Calculated properties

a Pca2_1 Hf0.5Zr0.5O2(001) ferroelectric capacitor with Si-terminated CoSi2(001) electrodes under short-circuit boundary conditions (8 cation planes thick, ordered alloy, fluorite-type CoSi2 strained to fit the film, abrupt single-domain model, polarization counted from cubic fluorite, with 1/2 O removed for each outermost cation at its top interface, polarized away from the top interface, at the interface that the polarization points away from) was studied in r²SCAN+rVV10 (remark: not checked against measurements; the electrode is strained by up to 5.1%), where its areal density of contacts from the film's Zr to the electrode's Si equals 15.1 per nm², its shortest length of contacts from the film's Zr to the electrode's Si equals 3.03 Å and its mean length of contacts from the film's Zr to the electrode's Si equals 3.09 Å.
An O atom (bonded to 2 Ga and 1 Zn; to 1 In, 2 Ga and 1 Zn without the defect; 2.56 Å from the defect) at an O vacancy with one H 2.8 Å away (charge -1; as H on metal; the missing O was bonded to 1 In, 1 Ga and 2 Zn; the metals nearest to the vacant site are Ga at 1.5 Å, In at 1.8 Å, Zn at 2.7 Å, Zn at 2.9 Å and Zn at 3.0 Å) in amorphous In-Ga-Zn-O (In:Ga:Zn = 3:1:2) was studied in r2SCAN (remark: not checked against measurements; a learned potential made the glass; it may ionize in a larger cell; metals trap two of the electrons, and in HSE06 such forms are almost never as stable as charge +1; without the cell's charged background, about 0.2 eV higher per unit of positive charge; with the core hole its sign may differ), where its initial-state O 1s binding-energy shift (relative to its element's mean in the defect-free film) equals -0.26 eV and its initial-state O 1s binding-energy shift (relative to the same atom without the defect) equals -0.09 eV.